First-principles data

[r2SCAN on HSE06 geometries] α-quartz SiO2, antimony replacing silicon, defect charge 0, electron spin 1/2, point symmetry ~C1: total spin-up minus spin-down population of the O atoms = 0.62 electrons, total spin-up minus spin-down population of the Sb atoms = 0.38 electrons, total spin-up minus spin-down population of the Si atoms = 0.01 electrons